glassy In₂O₃, O atom (of a hydroxyl; neighbours In at 2.16 Å (which has 5 O), In at 2.33 Å (5 O), In at 2.34 Å (6 O); H at 0.967 Å; 0.97 Å from the defect) at interstitial H (charge +1; as a hydroxyl; nearest metals In at 2.7 Å, In at 2.7 Å, In at 2.7 Å, In at 2.8 Å and In at 2.9 Å), spectral broadening 1 eV, measured ZnO peak used as the energy calibration standard
functional: r2SCAN with half a core hole
remark: such values missed their lab check; a learned potential made the glass
oxygen K-edge XAS onset (0.25 Mb cross-section threshold): 533.08 eV
intensity-weighted mean energy of the O K-edge absorption (528–548 eV): 539.84 eV
E_peak of the O K-edge absorption (single peak): 538.8 eV